- GaPd₂Mg (P6₃/mmc): PBEsol (remark: without LO-TO splitting) highest zone-center phonon frequency 265 cm⁻¹
- Pb₂SrTe₃ (P-3m1): PET-OMAD-S (machine-learned potential) (remark: without LO-TO splitting) highest zone-center phonon frequency 133 cm⁻¹
- PdIrO₄ (Cmmm), +1.5% isotropic strain within the (001) plane: HSE06 (remark: without LO-TO splitting) highest zone-center phonon frequency 726 cm⁻¹
- InRh₂Sc (Fm-3m): SG4 (remark: without LO-TO splitting) highest zone-center phonon frequency 238 cm⁻¹